## orthorhombic Mn$_4$Pb$_4$PAs$_3$ (#25), keeping the Na$_4$Mn$_4$PAs$_3$ lattice
PBEsol results
magnetic moment per atom: 0.03 μB/atom

## rhombohedral Al$_5$P$_3$Sb$_2$ (#160)
PET-MAD-S 1.6 (machine-learned potential) results
G$_{Hill}$: 35.53 GPa
Young's modulus (Voigt–Reuss–Hill average): 90.25 GPa
elastic tensor component C$_{11}$: 114.5 GPa
elastic tensor component C$_{12}$: 40.62 GPa
elastic tensor component C$_{13}$: 35.36 GPa
elastic tensor component C$_{33}$: 137.7 GPa